DFT results

Crystal; Symmetry; System; Theory; Remark; Result
orthorhombic tantalum titanium carbide TaTi₃C₄; Cmmm; substitutional Sc on the Ti site (site 1 of 2), 1-in-12 replacement; PBEsol; -; ΔE_sub 0.79 eV
tetragonal MgIn₈ intermetallic; I4/mmm; (001) slab, 7.3 Å thick film; PBEsol; -; E_surf 0.41 J/m2
monoclinic iridium nickel germanide Ir₂NiGe₄(110) slab; C2/m; 10.1 Å thick film; BEEF-vdW; -; vacuum work function 4.89 eV
monoclinic Zr₂TiSe₃Te₃; Cm; substitutional Br on the Se site (next to 3 Zr), 1-in-9 replacement; PET-MAD-S 1.6 (machine-learned potential); doubtful: it includes the strain energy of another functional's geometry; ΔE_sub -0.41 eV